Calculated properties

an O vacancy with 2 N in place of 2 O beside it near the interface of orthorhombic HfO2(100) on amorphous SiO2 (0.3 Å from interface 1, on the orthorhombic HfO2 side) was studied in HISS (remark: one site in one model; the defect moves or rebonds away from this site; includes a wider rearrangement of the stack; the same calculation in HSE06 missed its lab check), where its transition level above valence band of orthorhombic HfO2 (+3/0) equals 2.38 eV and its transition level above valence band of orthorhombic HfO2 (0/-2) equals 6.09 eV.